Calculated properties

When Ga4ZnAs4S (R3m) (600 K) is calculated with DFT-r2SCAN, the percentage ratio of third-order to harmonic forces under classical thermal sampling is 24, the 4ph percentage of the scattering rate of heat-carrying modes is 17 and the tunnelling contribution as a percentage of thermal conductivity is 3.

We ran DFT-r2SCAN on Aurivillius-phase W2Bi2O9 (Pbcn) (600 K) and found that its percentage ratio of third-order to harmonic forces under classical thermal sampling is 19, its 4ph percentage of the scattering rate of heat-carrying modes is 21 and its tunnelling contribution as a percentage of thermal conductivity is 55.

We ran DFT-r2SCAN on NaCdAlF6 (sodium cadmium aluminum fluoride) (Pnma) (300 K) and found that its percentage ratio of third-order to harmonic forces under classical thermal sampling is 18, its 4ph percentage of the scattering rate of heat-carrying modes is 15 and its tunnelling contribution as a percentage of thermal conductivity is 26.

When triclinic WCuO4 (P-1) (600 K) is calculated with DFT-r2SCAN, the percentage ratio of third-order to harmonic forces under classical thermal sampling is 20, the 4ph percentage of the scattering rate of heat-carrying modes is 17 and the tunnelling contribution as a percentage of thermal conductivity is 14.